Calculated properties

[r2SCAN] amorphous oxide of Ga and Zn in the atomic ratio 1:2, 48 Zn atoms, undefected host, quenched structure no. 3 (remark: not checked against measurements; a learned potential made the glass): standard deviation of the initial-state Zn 1s core-level shift across atoms = 0.35 eV, lowest initial-state Zn 1s BE shift relative to the site average = -0.83 eV, ΔBE_max(Zn 1s) (initial-state approximation, referenced to the site average) = 0.72 eV